1. gaseous RuH2(CO)2, name: dicarbonyldihydridoruthenium: ωB97M-V//ωB97X-D3(BJ) Ru 4d component of the MO emptied upon vertical ionization 99 %, RMS radius of the orbital vacated by vertical ionization 1.1 Å